Computed values

Task: estimate the r2SCAN result for YScCo2Al (Imm2).
Answer: stiffness coefficient c11 149 GPa, stiffness coefficient c12 80.4 GPa, stiffness coefficient c13 80.3 GPa, stiffness coefficient c22 176 GPa, stiffness coefficient c23 54.4 GPa and stiffness coefficient c33 113 GPa